Calculated properties

1. Zr2FeSi2 (C2/m, No. 12), [001] axis strained by -1.5%, remaining dimensions unchanged: HSE06 electronic density of states near the Fermi level (within about 0.2 eV) 0.272 states/eV per atom, elastic strain energy 3.522 meV atom⁻¹, uniaxial stress σ (positive in tension) -4.948 GPa
2. WMo3VC5 (Amm2), +2% uniaxial strain along [001], other dimensions held: r2SCAN electronic density of states near the Fermi level (within about 0.2 eV) 0.376 states/eV per atom, elastic strain energy 7.219 meV atom⁻¹, uniaxial stress σ (positive in tension) 11.47 GPa
3. V3PdCu (I4mm, No. 107), under biaxial strain of +3% in the (001) plane: MS1 electronic density of states near the Fermi level (within about 0.2 eV) 0.807 states/eV per atom
4. Sr2FeTaO6 (P4/mmm, No. 123), under biaxial strain of +3% in the (001) plane: vdW-DF-cx electronic density of states near the Fermi level (within about 0.2 eV) 0.311 states/eV per atom, spin polarisation near the Fermi level -44.33 %, maximum atom-resolved spin moment 3.156 μB